{"formula": "ZrS2I2", "sg": "P-1", "case": "nanosheet, 1L", "xc": "HSE06+D3", "theoretical band gap [eV]": 2.42}
{"formula": "Y2Co2Ga", "sg": "Cmmm", "case": "(100) surface, 3.7 Å film", "xc": "DFT-HSE06", "theoretical band gap [eV]": 0.00}